Computed values

C (carbon) (Fd-3m, cubic), Ge_C–Be_C by r²SCAN (remark: at or just beyond a band edge in HSE06) → transition level above valence band (+1/0) -0.22 eV
Hf2RuPdBi2 (I-42d, tetragonal), V_Ru by HSE06 → transition level above valence band (+2/+1) 0.54 eV, transition level below conduction band (+2/+1) 0.01 eV, transition level above valence band (+1/0) 0.55 eV, transition level below conduction band (+1/0) 0.00 eV
Cs2Te3 (Cmc21), Te vacancy, site 8b at 0.25 0.33 0.85 by HSE06 → transition level above valence band (+2/+1) 0.28 eV, transition level below conduction band (+2/+1) 0.89 eV, transition level above valence band (+1/0) 0.42 eV, transition level below conduction band (+1/0) 0.75 eV
Mg2(BO3)F (Pnma), S on F's site by HSE06 (remark: further charges may be stable) → transition level above valence band (+3/+1) 1.09 eV, transition level below conduction band (+3/+1) 5.45 eV, transition level above valence band (+1/0) 2.09 eV, transition level below conduction band (+1/0) 4.45 eV, transition level above valence band (0/-1) 2.35 eV, transition level below conduction band (0/-1) 4.19 eV
3R-molybdenum sulfide selenide, Nb_Mo by DD-RSH-CAM → transition level above valence band (0/-1) 0.08 eV, transition level below conduction band (0/-1) 1.27 eV
Mg2SnSiAs4 (I-4, tetragonal), vanadium replacing Sn by r²SCAN+rVV10 with HSE06 band edges → transition level above valence band (+1/0) 0.15 eV, transition level below conduction band (+1/0) 1.74 eV, transition level above valence band (0/-1) 0.84 eV, transition level below conduction band (0/-1) 1.05 eV
β-gallium oxide, F_O, Wyckoff position 4i (0.16, 0, 0.61) by HSE06 → transition level above valence band (+1/0) 4.18 eV, transition level below conduction band (+1/0) 0.03 eV
CdInAsS (R3m, rhombohedral), C_As by r²SCAN+rVV10 with HSE06 band edges → transition level above valence band (0/-1) 0.04 eV, transition level below conduction band (0/-1) 0.88 eV
Hf2N2Se (P63/mmc, hexagonal), N_i by r²SCAN with HSE06 band edges → transition level above valence band (+1/-1) 0.46 eV, transition level below conduction band (+1/-1) 1.01 eV, transition level above valence band (-1/-3) 1.10 eV, transition level below conduction band (-1/-3) 0.37 eV
La(CN2)Cl (P21/m), Cl on N's site, site 2e at 0.12 0.25 0.88 by HSE06 → transition level above valence band (0/-2) 3.77 eV, transition level below conduction band (0/-2) 0.89 eV, transition level above valence band (-2/-4) 4.20 eV, transition level below conduction band (-2/-4) 0.46 eV
spinel silicon nitride, Si_N by HSE06 → transition level above valence band (+3/+2) 2.42 eV, transition level below conduction band (+3/+2) 2.33 eV, transition level above valence band (+2/+1) 2.64 eV, transition level below conduction band (+2/+1) 2.11 eV, transition level below conduction band (+1/0) 1.70 eV, transition level above valence band (0/-1) 3.48 eV
tilasite (CaMg(AsO4)F), V_O, Wyckoff position 8f (0.18, 0.44, 0.92) by HSE06 (remark: further charges may be stable) → transition level above valence band (+2/0) 2.81 eV, transition level below conduction band (+2/0) 3.51 eV